Simulation summary

Compound, Space group, System, experiment, Method, Remark, Result
GeSnO4, "Cmmm, orthorhombic", -, -, TPSS, -, "calculated direct gap Eg,dir 0.786 eV"
TaVN2, P-6, -, -, MACE-MPA-0 (machine-learned potential), without LO-TO splitting, maximum zone-center phonon frequency (no LO-TO splitting) 498 cm-1
zinc-blende SiGe, F-43m, -, -, MACE-MPA-0 (machine-learned potential), -, Hill shear modulus 42.90 GPa; polycrystalline Young's modulus (Hill) 108.1 GPa; C11 115.4 GPa; C12 55.10 GPa; C44 54.33 GPa
Hf2P, P-62m, -1.5% biaxial strain in the (0001) plane, -, MACE-MPA-0 (machine-learned potential), -, energy difference ΔE with respect to the unstrained lattice 7.091 meV/atom; avg. in-plane stress (+ = tension) -4.384 GPa
Ru2GdGe2, "I4/mmm, tetragonal", +0.5% biaxial strain in the (001) plane, "unstrained Ru2GdGe2 (CeAl2Ga2 type, I4/mmm): a = 4.231, c = 9.895 Å", PBEsol, -, lattice parameter a 4.233 angstrom; lattice parameter c 9.802 angstrom; density 9.543 g cm⁻³; mean nearest-neighbor separation 2.583 angstrom; shortest Gd–X distance (X in the first shell) 3.238 angstrom; distance from Gd to its farthest first-shell neighbor 3.621 angstrom
AlW3NbN5, "P3m1, trigonal", -, -, PBE, -, "near-Fermi-level density of states (DOS, window half-width ≈ 0.2 eV) 0.400 states/eV per atom"
VTaCN, "P-6, hexagonal", -, -, SCAN, -, "near-Fermi-level density of states (DOS, window half-width ≈ 0.4 eV) 0.375 states/eV per atom"
FeI2, P-3m1, +1% biaxial strain in the (0001) plane, -, rev-vdW-DF2, -, magnetic moment 0.00 μB per atom